Computed values

## Ni2GaBi (Pmn21), +1.6% biaxial strain in the (001) plane
DFT-PBE results
volume per atom: 16.6 Å3/atom

## Si4GeSn3 (P2), +2% uniaxial strain along [010]
DFT-PBEsol results
electronic DOS in a window of about ±0.2 eV centered on the Fermi energy: 0.048 states/eV per atom
E(ε) − E(0): 2.400 meV atom⁻¹
uniaxial stress σ (positive in tension): 1.562 GPa

## SrBrI, 2D form
HSEsol results
remark: doubtful
electron affinity χ: 2.30 eV

## NiSi₂ (Fm-3m), -0.8% uniaxial strain parallel to [001]
PET-OMAD-S (machine-learned potential) results
frequency of the lowest Γ-point optical mode (negative values denote imaginary frequencies): 312.9 1/cm